S at the grain boundary of a Σ7 (321)[-111] symmetric tilt bicrystal of bcc Mo, interstitial segregant, 2.69 atoms/nm² of boundary | PBEsol + Landauer transport (remark: the same calculation in r2SCAN missed its lab check on pure metals' clean boundaries; may not be converged) | solute-induced increase in specific grain boundary resistance 0.239 fΩ m² | areal resistance 0.977 fΩ m² | mean electron reflection probability 54.6 % | G/A (Landauer) 0.5588 ×10¹⁵ S/m²
P at the Σ5 (310)[001] symmetric tilt grain boundary in fcc Cu, substituting for Cu, 2.47 solute atoms per nm² | LAK + Landauer transport (remark: the same calculation in r2SCAN missed its lab check on pure metals' clean boundaries; may not be converged) | solute-induced increase in specific grain boundary resistance 0.207 fΩ m² | areal resistance 0.364 fΩ m² | mean electron reflection probability 29.3 % | G/A (Landauer) 0.8070 ×10¹⁵ S/m²
Ni at the symmetric (11-22)[1-100] tilt GB in Ru (hcp), occupying Ru lattice sites, 4.23 solutes per nm² | LAK + Landauer transport (remark: the same calculation in r2SCAN missed its lab check on pure metals' clean boundaries; may not be converged) | solute-induced increase in specific grain boundary resistance 0.108 fΩ m² | areal resistance 0.502 fΩ m² | mean electron reflection probability 45.8 % | G/A (Landauer) 0.9132 ×10¹⁵ S/m²